Calculated properties

BaZnAl$_2$ (space group R-3m), (11-20) surface plane, film thickness 4.3 Å by AM05 (remark: doubtful: it includes the strain energy of another functional's geometry) => E$_{surf}$ 0.8 J/m²
La$_2$ZnPtO$_6$ (space group C2/m) by PBEsol => calculated largest gap near E$_F$ 1.726 eV, calculated gap between the highest occupied and lowest unoccupied levels 1.726 eV
Pt5NiP (space group P4/mmm), Sb substituting for P, 1 in 4 by PBEsol (remark: not the ground state; doubtful) => a-axis lattice constant 3.848 Å, lattice constant c 7.068 Å, average nearest-neighbor distance at the 8-coordinate dopant site 2.584 Å, relative change in volume per atom 3.210 %
KH$_3$Cu$_2$P$_2$O$_8$F$_2$ (space group C2/m) by HISS => calculated gap between the highest occupied and lowest unoccupied levels 5.210 eV, highest spin magnetic moment among all atomic sites 0.829 μB
ordered HgS$_{0.4}$Te$_{0.6}$ (space group I-4m2) by PBEsol => elastic stiffness constant C$_{44}$ 16.18 GPa, Poisson's ratio (Voigt–Reuss–Hill average) 0.375, longitudinal sound velocity v$_l$ (polycrystalline) 2.877 km/s, transverse wave speed c$_T$ in a polycrystalline solid 1.285 km/s, θ$_D$ from the mean sound velocity 137.9 K
Ti$_3$Fe$_4$Ga (space group P4/mmm), (110) surface plane, film thickness 6.2 Å by MACE-MPA-0 (machine-learned potential) => E$_{surf}$ 2.1 J/m²
CuAgGa$_2$Se$_4$ (space group I-4) by TM => average volume per atom 23 A^3/atom
ordered NaIn$_{0.5}$Ga$_{0.5}$Se$_2$ (space group I-4), (100) surface plane, film thickness 6.7 Å by PBEsol => electron affinity (EA) 4.2 eV
Mo$_4$Rh$_8$Co$_3$Ni (space group Cm) by HSE06 => magnetic moment 0.4 Bohr magnetons per atom
ZrTaSn$_2$Se$_8$ (space group P2/m) by r²SCAN+D3(BJ) => average interlayer distance d 6.172 Å
KHSe$_3$ (space group P-1), (100) surface plane, film thickness 18.9 Å by HSE06 => valence band maximum below the vacuum level 5.3 eV
Zr$_4$PtGa (space group P4/mcc) by AM05 => average DOS within approximately ±0.4 eV of the Fermi level 1.242 states/eV per atom
CoAsS (space group Pmn2$_1$), (010) surface plane, film thickness 13.6 Å by vdW-DF2 (remark: doubtful: it includes the strain energy of another functional's geometry) => E$_{surf}$ 1.2 J/m²
MnCu4S5 (space group I-4), (100) surface, 12.1 Å film by PBEsol+DMFT => maximum long-time d-shell magnetic moment in the paramagnetic phase 2.059 μB, maximum instantaneous local moment of a d shell 2.691 μB
ordered Hg$_{0.25}$Zn$_{0.75}$Se (space group P3m1), Ag$_{Hg}$, 1 of 4 replaced by r²SCAN+D4 (remark: doubtful: the moment doesn't fit the electron count, so bands are partly filled on this k-mesh) => total spin moment per cell 0.555 μB, highest spin magnetic moment among all atomic sites 0.094 μB
MoSeTe (space group P63mc) by HSE06 => CBM effective mass 0.49 m_e